Relaxed structures from a DFT study of Te on Sb's site at the Sb core of the 90° Shockley partial in AlSb (F-43m)

They can include metastable forms and reference structures, such as a clean host or a free molecule. Learned potentials proposed many of the starting structures, and made any amorphous part.

The defect in the dipole's cell (Al288Sb287Te, net moment 1 μB), relaxed in r2SCAN:
576
Lattice="21.3824 -21.4636 0.0156 23.9224 21.4636 -0.0279 0 0 17.4789" pbc="T T T"
Sb 11.949 -11.204 0.008
Sb 19.553 -11.184 0.004
Sb 27.09 -11.148 0.003
Al 22.082 -10.286 0.004
Sb 22.125 -7.608 0.009
Sb 29.626 -7.609 0.006
Al 32.139 -6.754 0.023
Al 9.377 -6.678 0.009
Al 24.65 -6.701 0.007
Sb 39.522 -4.158 0.002
Sb 32.207 -4.089 0.041
Sb 9.286 -3.994 0.013
Sb 17.224 -4.029 -0.002
Sb 24.778 -4.025 0.012
Al 4.185 -3.12 0.003
Al 19.792 -3.139 0.005
Al 27.303 -3.108 0.006
Sb 20.153 -0.476 0.003
Sb 27.614 -0.439 0.005
Al 1.253 0.458 0.012
Al 22.683 0.454 -0.005
Sb 23.014 3.119 0.005
Sb 30.602 3.128 0.019
Sb 15.621 3.26 -0.004
Al 25.551 4.036 0.009
Al 18.121 4.075 0.003
Sb 18.197 6.728 0.004
Sb 25.679 6.713 0.003
Sb 33.286 6.658 0.029
Al 35.843 7.54 -0.017
Al 20.7 7.608 -0.001
Al 28.214 7.607 0.009
Sb 20.728 10.274 -0.002
Sb 28.261 10.288 -0.003
Al 15.72 11.125 0.015
Al 23.232 11.18 -0.01
Al 30.795 11.179 0.005
Sb 15.698 13.783 0.046
Sb 23.197 13.855 -0.019
Sb 30.774 13.866 -0.013
Al 18.198 14.648 -0.013
Al 25.705 14.758 -0.02
Al 20.583 18.295 -0.026
Sb 3.808 -0.451 0.077
Al 8.66 0.452 0.068
Al 33.207 3.957 0.068
Al 34.724 -3.283 0.154
Al 15.099 0.67 0.303
Sb 35.111 -0.65 0.502
Al 12.721 0.668 1.428
Sb 37.797 -0.65 1.872
Sb 13.324 -3.905 2.022
Al 13.263 -6.616 2.114
Sb 11.929 3.174 2.063
Al 7.058 4.089 2.139
Al 9.47 7.643 2.123
Sb 18.474 -18.328 2.171
Al 20.987 -17.422 2.184
Sb 20.862 -14.75 2.185
Sb 28.359 -14.716 2.17
Al 15.734 -13.91 2.184
Al 23.375 -13.854 2.187
Sb 15.741 -11.204 2.181
Sb 23.339 -11.18 2.187
Sb 30.827 -11.171 2.17
Al 33.348 -10.353 2.183
Al 10.692 -10.251 2.198
Al 18.282 -10.294 2.192
Al 25.848 -10.273 2.191
Sb 33.342 -7.709 2.189
Sb 18.33 -7.604 2.2
Sb 25.881 -7.603 2.191
Sb 10.71 -7.534 2.19
Al 20.874 -6.713 2.196
Al 28.395 -6.715 2.187
Sb 5.501 -3.995 2.196
Sb 21.007 -4.032 2.206
Sb 28.49 -4.041 2.189
Al 38.245 -3.277 2.156
Al 31.001 -3.165 2.204
Al 8.027 -3.051 2.235
Al 15.966 -3.085 2.163
Al 23.552 -3.12 2.197
Sb 31.259 -0.488 2.159
Sb 23.851 -0.45 2.207
Al 19.027 0.443 2.218
Al 5.107 0.468 2.243
Al 26.391 0.479 2.183
Al 42.836 0.478 2.151
Sb 4.602 3.12 2.177
Sb 19.286 3.112 2.191
Sb 26.795 3.139 2.201
Al 37.148 3.853 2.158
Al 21.798 4.022 2.194
Al 29.367 4.026 2.217
Al 14.378 4.153 2.156
Sb 37.117 6.582 2.157
Sb 21.921 6.695 2.186
Sb 29.48 6.71 2.199
Sb 14.444 6.793 2.185
Al 16.961 7.603 2.188
Al 24.434 7.611 2.188
Al 32.039 7.573 2.224
Sb 16.974 10.257 2.195
Sb 24.482 10.289 2.179
Sb 32.081 10.279 2.192
Al 19.475 11.145 2.185
Al 27.002 11.195 2.181
Sb 19.445 13.809 2.182
Sb 26.984 13.877 2.17
Al 21.933 14.729 2.169
Al 29.508 14.785 2.174
Sb 21.83 17.402 2.16
Al 24.311 18.325 2.155
Sb 23.971 20.999 2.163
Al 35.839 -6.856 2.273
Sb 16.523 -0.457 2.261
Sb 34.493 3.01 2.268
Sb 35.795 -4.208 2.372
Sb 7.71 -0.375 2.407
Al 33.754 0.407 2.537
Sb 12.774 -0.412 3.962
Sb 41.513 -0.466 4.248
Al 38.919 0.442 4.158
Sb 14.507 -7.534 4.336
Al 12.16 -3.018 4.264
Al 30.086 0.456 4.32
Sb 15.547 3.117 4.32
Sb 38.551 3.099 4.325
Al 41.091 4.019 4.324
Al 10.73 4.129 4.274
Sb 10.715 6.782 4.298
Sb 25.58 17.422 4.341
Al 20.556 18.33 4.321
Sb 22.246 -18.333 4.371
Al 24.744 -17.426 4.376
Sb 17.057 -14.765 4.364
Sb 24.621 -14.758 4.373
Al 19.587 -13.866 4.369
Al 27.119 -13.858 4.37
Sb 11.957 -11.202 4.375
Sb 19.561 -11.187 4.371
Sb 27.073 -11.194 4.372
Al 22.087 -10.291 4.373
Al 29.578 -10.32 4.361
Al 14.483 -10.247 4.357
Sb 29.575 -7.668 4.372
Sb 22.131 -7.613 4.375
Al 32.096 -6.886 4.373
Al 17.071 -6.672 4.383
Al 24.651 -6.704 4.376
Al 9.457 -6.559 4.381
Sb 32.085 -4.253 4.365
Sb 39.487 -4.096 4.361
Sb 17.169 -3.981 4.397
Sb 24.778 -4.029 4.378
Sb 9.486 -3.823 4.386
Al 4.16 -3.131 4.371
Al 19.759 -3.12 4.39
Al 27.3 -3.124 4.375
Sb 3.798 -0.459 4.372
Sb 27.572 -0.451 4.372
Al 15.275 0.435 4.426
Al 1.27 0.468 4.353
Al 22.671 0.455 4.422
Sb 23.02 3.121 4.383
Sb 30.644 3.097 4.402
Sb 8.236 3.258 4.355
Al 18.053 4.004 4.368
Al 25.554 4.042 4.383
Sb 33.31 6.631 4.419
Sb 18.166 6.674 4.37
Sb 25.689 6.722 4.374
Al 35.862 7.543 4.354
Al 13.211 7.648 4.368
Al 20.674 7.574 4.37
Al 28.223 7.628 4.376
Sb 20.716 10.243 4.364
Sb 13.207 10.293 4.373
Sb 28.285 10.317 4.365
Al 15.73 11.104 4.387
Al 23.217 11.165 4.364
Al 30.823 11.229 4.366
Sb 15.718 13.75 4.415
Sb 23.189 13.84 4.354
Sb 30.839 13.934 4.353
Al 18.188 14.696 4.36
Al 25.694 14.747 4.352
Sb 20.118 -0.455 4.465
Al 33.279 3.918 4.469
Al 34.515 -3.31 4.552
Al 8.816 0.672 4.676
Sb 34.008 -0.687 5.045
Al 11.185 0.662 5.795
Sb 31.391 -0.658 6.353
Sb 37.939 -0.512 6.402
Sb 11.907 3.173 6.441
Sb 18.452 -18.339 6.544
Sb 15.767 -11.163 6.54
Sb 30.829 -11.174 6.546
Al 13.26 -6.614 6.542
Sb 5.477 -4.024 6.547
Sb 13.317 -3.902 6.536
Al 30.972 -3.289 6.547
Al 38.228 -3.194 6.526
Al 42.777 0.458 6.45
Al 14.399 4.05 6.515
Sb 14.429 6.714 6.537
Sb 37.185 6.687 6.539
Al 9.475 7.633 6.5
Sb 24.477 10.279 6.548
Al 19.469 11.131 6.543
Al 26.997 11.182 6.548
Sb 19.447 13.796 6.528
Sb 26.973 13.862 6.536
Al 21.928 14.742 6.53
Al 29.495 14.762 6.532
Sb 21.816 17.42 6.509
Al 24.304 18.339 6.518
Sb 23.962 21.014 6.497
Al 20.972 -17.435 6.555
Sb 20.853 -14.759 6.559
Sb 28.357 -14.71 6.571
Al 15.788 -13.854 6.551
Al 23.368 -13.865 6.561
Sb 23.331 -11.19 6.562
Al 10.696 -10.254 6.562
Al 18.306 -10.278 6.555
Al 25.84 -10.287 6.556
Al 33.34 -10.322 6.575
Sb 33.334 -7.674 6.584
Sb 18.351 -7.596 6.553
Sb 25.867 -7.618 6.563
Sb 10.711 -7.537 6.562
Al 35.847 -6.857 6.607
Al 20.892 -6.709 6.561
Al 28.381 -6.749 6.562
Sb 28.454 -4.084 6.567
Sb 21.028 -4.033 6.561
Al 7.994 -3.077 6.553
Al 15.929 -3.053 6.606
Al 23.573 -3.121 6.57
Sb 23.922 -0.456 6.585
Al 18.829 0.447 6.641
Al 4.911 0.466 6.593
Al 26.45 0.48 6.58
Sb 4.593 3.135 6.552
Sb 19.258 3.103 6.562
Sb 26.805 3.144 6.566
Al 21.781 4.009 6.562
Al 29.37 4.032 6.561
Al 37.266 3.998 6.553
Al 7.062 4.096 6.568
Sb 21.912 6.686 6.557
Sb 29.483 6.716 6.559
Al 16.941 7.57 6.554
Al 24.428 7.601 6.556
Al 32.035 7.597 6.573
Sb 16.97 10.227 6.564
Sb 32.08 10.295 6.552
Sb 35.816 -4.21 6.657
Sb 7.407 -0.449 6.655
Sb 34.727 3.077 6.653
Sb 16.217 -0.379 6.778
Al 35.495 0.486 6.897
Sb 11.154 -0.438 8.317
Al 11.809 -3.045 8.626
Al 39.147 0.426 8.575
Al 10.741 4.115 8.637
Sb 22.235 -18.338 8.745
Sb 17.061 -14.758 8.742
Sb 24.626 -14.753 8.748
Al 19.588 -13.858 8.747
Al 27.114 -13.811 8.743
Sb 19.561 -11.175 8.747
Sb 27.089 -11.148 8.744
Al 14.496 -10.275 8.732
Al 22.089 -10.281 8.748
Al 29.601 -10.272 8.731
Sb 14.543 -7.578 8.707
Sb 29.627 -7.606 8.748
Al 9.379 -6.679 8.749
Al 17.098 -6.702 8.743
Sb 39.497 -4.14 8.676
Sb 17.231 -4.023 8.742
Al 4.182 -3.118 8.742
Sb 41.662 -0.477 8.669
Sb 27.781 -0.448 8.693
Al 1.237 0.458 8.749
Al 30.384 0.457 8.685
Sb 8.296 3.133 8.723
Sb 23.018 3.119 8.748
Sb 30.689 3.121 8.715
Sb 38.57 3.069 8.731
Sb 15.618 3.261 8.738
Al 25.555 4.034 8.749
Al 41.091 4.023 8.718
Al 18.117 4.078 8.745
Sb 18.194 6.731 8.745
Sb 25.681 6.711 8.743
Sb 33.316 6.662 8.745
Sb 10.706 6.766 8.684
Al 13.212 7.615 8.722
Al 20.696 7.612 8.739
Al 28.216 7.603 8.744
Al 35.869 7.559 8.731
Sb 13.207 10.266 8.734
Sb 20.726 10.277 8.733
Sb 28.263 10.286 8.735
Al 15.724 11.099 8.747
Al 23.228 11.186 8.729
Al 30.795 11.182 8.737
Sb 23.194 13.86 8.717
Sb 30.774 13.868 8.724
Al 18.192 14.663 8.704
Al 25.702 14.763 8.719
Sb 25.592 17.439 8.705
Al 20.561 18.308 8.695
Al 24.734 -17.428 8.751
Sb 11.959 -11.19 8.753
Sb 22.134 -7.601 8.752
Al 24.66 -6.697 8.753
Al 32.141 -6.743 8.767
Sb 32.203 -4.071 8.769
Sb 9.287 -3.994 8.753
Sb 24.798 -4.017 8.758
Al 19.801 -3.134 8.754
Al 27.332 -3.108 8.758
Sb 20.17 -0.472 8.756
Sb 3.796 -0.45 8.817
Al 8.661 0.453 8.809
Al 22.708 0.452 8.76
Al 33.297 3.96 8.788
Sb 15.71 13.747 8.767
Al 34.733 -3.286 8.891
Al 15.095 0.671 9.045
Sb 35.255 -0.67 9.3
Al 12.718 0.668 10.169
Sb 37.9 -0.695 10.644
Sb 13.324 -3.904 10.764
Sb 11.928 3.175 10.803
Sb 18.464 -18.336 10.927
Al 20.979 -17.426 10.933
Sb 20.86 -14.752 10.931
Sb 28.359 -14.712 10.912
Al 15.74 -13.909 10.929
Al 23.374 -13.852 10.931
Sb 15.747 -11.201 10.925
Sb 23.345 -11.177 10.93
Sb 30.825 -11.163 10.915
Al 18.287 -10.291 10.935
Al 25.855 -10.265 10.934
Al 33.339 -10.33 10.932
Al 10.695 -10.249 10.942
Sb 33.332 -7.682 10.947
Sb 18.339 -7.599 10.943
Sb 25.897 -7.593 10.936
Sb 10.711 -7.532 10.932
Al 20.885 -6.707 10.94
Al 28.412 -6.697 10.934
Al 13.263 -6.614 10.857
Sb 5.497 -3.995 10.935
Sb 28.531 -4.022 10.942
Al 38.265 -3.333 10.874
Al 15.966 -3.084 10.904
Al 23.58 -3.113 10.945
Sb 31.397 -0.477 10.946
Sb 23.953 -0.448 10.939
Al 26.538 0.457 10.913
Al 42.8 0.465 10.877
Sb 4.602 3.122 10.917
Sb 19.285 3.117 10.931
Sb 26.825 3.129 10.921
Al 37.146 3.85 10.919
Al 21.798 4.027 10.932
Al 29.398 4.002 10.921
Al 7.058 4.092 10.88
Al 14.376 4.154 10.897
Sb 37.128 6.582 10.911
Sb 21.92 6.7 10.925
Sb 29.494 6.694 10.919
Sb 14.443 6.794 10.927
Al 9.468 7.649 10.866
Al 16.96 7.605 10.931
Al 24.434 7.613 10.925
Al 32.045 7.581 10.936
Sb 16.973 10.257 10.939
Sb 24.481 10.291 10.917
Sb 32.083 10.284 10.92
Al 19.472 11.149 10.917
Al 27.002 11.195 10.917
Sb 19.44 13.813 10.903
Sb 26.981 13.877 10.907
Al 21.928 14.735 10.903
Al 29.506 14.784 10.913
Sb 21.819 17.407 10.881
Al 24.301 18.329 10.887
Sb 23.946 21.001 10.897
Al 35.851 -6.901 10.986
Sb 21.029 -4.026 10.95
Al 8.024 -3.051 10.974
Al 31.051 -3.143 10.966
Sb 16.521 -0.456 11.001
Al 19.025 0.447 10.958
Al 5.102 0.469 10.981
Sb 34.498 3.057 11.01
Sb 35.827 -4.277 11.068
Sb 7.706 -0.375 11.145
Al 33.887 0.437 11.268
Sb 12.77 -0.412 12.702
Al 12.156 -3.018 13.004
Sb 41.529 -0.479 13.013
Al 38.914 0.345 12.963
Al 10.731 4.132 13.014
Sb 10.716 6.785 13.038
Sb 22.252 -18.332 13.112
Al 24.749 -17.419 13.116
Sb 17.037 -14.8 13.109
Sb 24.631 -14.748 13.114
Al 19.569 -13.883 13.114
Al 27.129 -13.838 13.111
Sb 11.958 -11.207 13.12
Sb 19.557 -11.199 13.113
Sb 27.094 -11.168 13.114
Al 14.481 -10.251 13.1
Al 22.085 -10.292 13.115
Al 29.598 -10.273 13.105
Sb 22.141 -7.612 13.117
Sb 29.622 -7.609 13.119
Sb 14.508 -7.537 13.077
Al 32.134 -6.753 13.131
Al 17.071 -6.673 13.123
Al 24.665 -6.694 13.12
Al 9.454 -6.559 13.121
Sb 32.205 -4.095 13.147
Sb 39.519 -4.131 13.08
Sb 17.171 -3.982 13.135
Sb 24.814 -4.019 13.124
Sb 9.483 -3.823 13.125
Al 4.154 -3.133 13.109
Al 19.763 -3.118 13.124
Al 27.346 -3.104 13.134
Sb 3.792 -0.46 13.108
Sb 27.709 -0.439 13.14
Al 1.261 0.466 13.086
Al 22.699 0.453 13.13
Sb 38.503 3.007 13.1
Sb 15.548 3.118 13.059
Sb 23.03 3.121 13.112
Sb 30.633 3.125 13.137
Sb 8.238 3.259 13.094
Al 18.053 4.009 13.108
Al 25.569 4.034 13.106
Al 41.047 3.976 13.081
Sb 18.166 6.68 13.114
Sb 25.695 6.716 13.103
Sb 33.295 6.676 13.142
Al 35.857 7.537 13.1
Al 20.673 7.58 13.108
Al 28.231 7.617 13.1
Al 13.211 7.653 13.107
Sb 13.207 10.298 13.111
Sb 20.712 10.251 13.101
Sb 28.286 10.309 13.096
Al 15.73 11.11 13.133
Al 23.216 11.167 13.101
Al 30.823 11.223 13.101
Sb 23.184 13.842 13.089
Sb 30.838 13.93 13.091
Al 18.195 14.669 13.096
Al 25.69 14.747 13.089
Sb 25.572 17.422 13.076
Al 20.575 18.322 13.063
Al 34.679 -3.165 13.209
Sb 20.136 -0.454 13.188
Al 15.271 0.437 13.164
Al 30.269 0.461 13.17
Al 33.228 3.982 13.19
Sb 15.716 13.754 13.16
Sb 35.201 -0.581 13.285
Al 8.815 0.672 13.413
Al 11.184 0.663 14.536
Al 42.797 0.45 15.198
Sb 11.908 3.174 15.18
Al 9.479 7.643 15.237
Sb 23.978 21.011 15.245
Sb 18.455 -18.349 15.285
Al 20.973 -17.435 15.294
Sb 20.855 -14.759 15.298
Sb 28.362 -14.705 15.309
Al 15.735 -13.912 15.289
Al 23.371 -13.857 15.299
Sb 15.744 -11.207 15.278
Sb 23.342 -11.18 15.301
Sb 30.837 -11.162 15.283
Al 10.692 -10.254 15.301
Al 18.285 -10.302 15.293
Al 25.853 -10.264 15.295
Al 33.345 -10.301 15.308
Sb 33.349 -7.65 15.317
Sb 18.34 -7.615 15.29
Sb 25.897 -7.59 15.304
Sb 10.709 -7.538 15.301
Al 20.883 -6.719 15.296
Al 28.414 -6.69 15.304
Al 13.258 -6.615 15.28
Sb 5.474 -4.028 15.284
Sb 21.023 -4.041 15.294
Sb 28.544 -4.015 15.321
Sb 13.315 -3.903 15.273
Al 38.321 -3.295 15.288
Al 7.991 -3.078 15.291
Al 15.928 -3.053 15.341
Al 23.568 -3.124 15.298
Al 31.068 -3.122 15.33
Te 38.013 -0.635 15.275
Sb 23.914 -0.459 15.303
Al 4.911 0.466 15.327
Al 26.441 0.478 15.29
Sb 4.599 3.137 15.289
Sb 19.263 3.103 15.296
Sb 26.796 3.143 15.302
Al 37.136 3.851 15.294
Al 14.401 4.049 15.253
Al 21.788 4.01 15.293
Al 29.354 4.043 15.308
Al 7.066 4.1 15.306
Sb 37.126 6.581 15.282
Sb 14.431 6.714 15.273
Sb 21.916 6.688 15.292
Sb 29.475 6.724 15.298
Al 16.94 7.579 15.299
Al 24.434 7.597 15.289
Al 32.027 7.6 15.319
Sb 16.967 10.238 15.314
Sb 24.478 10.276 15.283
Sb 32.075 10.298 15.295
Al 19.47 11.13 15.287
Al 26.999 11.177 15.282
Sb 19.447 13.794 15.278
Sb 26.972 13.858 15.272
Al 21.93 14.735 15.274
Al 29.495 14.758 15.271
Sb 21.822 17.411 15.255
Al 24.307 18.334 15.262
Al 35.856 -6.811 15.351
Sb 35.842 -4.162 15.385
Sb 7.406 -0.45 15.392
Sb 31.505 -0.468 15.376
Al 18.832 0.447 15.363
Sb 34.509 3.029 15.384
Sb 16.218 -0.379 15.511
Al 34.131 0.35 15.5
Sb 11.153 -0.438 17.057
Sb 14.537 -7.588 17.442
Al 11.808 -3.046 17.364
Sb 41.714 -0.488 17.433
Al 39.213 0.405 17.386
Al 30.149 0.476 17.444
Sb 38.554 3.029 17.447
Al 41.075 4.012 17.443
Al 10.743 4.115 17.376
Sb 10.709 6.767 17.419
Sb 25.596 17.435 17.447
Sb 22.243 -18.338 17.48
Al 24.74 -17.427 17.487
Sb 17.047 -14.771 17.476
Sb 24.629 -14.752 17.484
Al 19.578 -13.866 17.482
Al 27.116 -13.81 17.48
Al 14.486 -10.287 17.465
Al 29.601 -10.273 17.468
Al 17.091 -6.709 17.478
Sb 8.298 3.133 17.461
Al 13.216 7.614 17.455
Sb 13.212 10.264 17.46
